Fe3Ni2Pd3 (Cmmm) / RPA@PBEsol (remark: doubtful: it includes the strain energy of another functional's geometry) / ΔH_mix relative to Fe₃Pd₅ (Cmmm) and Fe₃Ni₅ (Cmmm) 23.02 meV atom⁻¹
CaZn2Bi2 (P-3m1), (10-11) surface, 7.0 Å film / r2SCAN / calculated energy gap 0.47 eV
PbN₂S₂ (P2₁2₁2₁) / r2SCAN+rVV10 / a 4.133 Å / b lattice parameter 7.465 Å / lattice parameter c 12.71 Å
Au₂InSn (R3m), (11-20) slab, 7.9 Å thick / LDA / density of states N(E) averaged over approximately EF ± 0.2 eV 0.394 states/eV per atom